PBE+D3(BJ) predicts that Al<sub>2</sub>B<sub>2</sub>N<sub>3</sub>P (P3m1, no. 156) has a formation energy from the elements of -0.36 eV per atom.
DFT-PBE gives lithium gallium disulfide (Pmmm, no. 47) a formation energy from the elements of -0.62 eV per atom.